DFT results

* atomic H adsorbed on Al/Ni-terminated NiAl(110) precovered with 12.8 Al per nm², 0.94 nm² cell: rev-vdW-DF2 shortest H-Al distance (adsorbate H, surface Al) 1.74 angstrom
* BH3(ads) on bare α-phase Al2O3(0001), coverage 0.73 per nm², intact: r2SCAN+rVV10 shortest adsorbate–surface H–Al distance 1.72 angstrom, shortest adsorbate–surface B–O distance 1.56 angstrom, maximum change in B–H bond length upon adsorption 0.131 angstrom